DFT results

Task: estimate the r2SCAN ΔSCF on r2SCAN+rVV10 geometries result for a surface W atom (bonded to H and 10 W, and to Si of the adsorbate; 0.1 Å above the adsorbate-free surface's top heavy atom; one of 4 alike) beside reacted Si2H6 (split into 2 × SiH3 (on W)) on bare W(110) slab (surface concentration Γ = 0.88 nm⁻²) (remark: its lab check passed, but had no case like this; other products may be lower).
Answer: binding energy of the W 4f7/2 photoemission line (zero at the Fermi level, calibrated using one measured line) 31.09 eV, binding energy offset of the tungsten 4f7/2 photoemission peak from the substrate's own peak -0.30 eV, ΔBE_initial(W 4f7/2) vs. substrate peak -0.28 eV and final-state (screening) contribution to the W 4f7/2 binding energy shift from the substrate line -0.02 eV